DFT results

Crystal, System, Theory, Remark, log10 of the ratio of the uptake rate on Mo(110) to that on SiO2 at 150 °C, log10 of the ratio of the uptake rate on Mo(110) to that on SiO2 at 250 °C, log10 of the ratio of the uptake rate on Mo(110) to that on SiO2 at 350 °C
bare Mo(110) versus amorphous SiO2 with 4.1 OH per nm², "initial uptake of bis(cyclopentadienyl)cobalt with no inhibitor, precursor at 10 Pa", transition-state theory on r2SCAN+rVV10 (no better than guessing on published processes), "this method missed its lab check on sticking probabilities; first steps on ideal surfaces, not a film's selectivity; one patch of a glass that a learned potential made; the slab has a lower form; this approach missed its lab check on selectivity; uptake on Mo(110) may be too high", 5.8, 5.3, 5.2